Computed values

Within RPBE+D3, the (100) surface of rutile-type silicon dioxide (4.2 Å film) is found to have an E_vac − E_VBM of 8.75 eV. In the lab, SiO2 (amorphous) shows an ionisation energy of 9.4 eV.

Within PBEsol, the (110) surface of chalcopyrite AgGaS2 in I-42d (6.0 Å film) is found to have an E_vac − E_VBM of 6.03 eV.